According to DFT (r2SCAN), silver antimony sulfide [P2/c, monoclinic] has a ⟨q_Bader⟩(Ag) of 0.49 e, a ⟨q_Bader⟩(Sb) of 1.23 e and a ⟨q_Bader⟩(S) of -0.86 e.
According to DFT (r2SCAN), LiYCu2As2 [P-3m1, trigonal] has an atomic volume of 16.4 A^3/atom.